| formula | symmetry | functional | energy of the cheapest swap of two unlike atoms [eV] |
|---|---|---|---|
| Sn$_2$Pd$_2$Ca$_3$ | Pbcm | r²SCAN | 1.28 |
| Zn$_2$MgTe$_3$ | Cc | r²SCAN | 0.00 |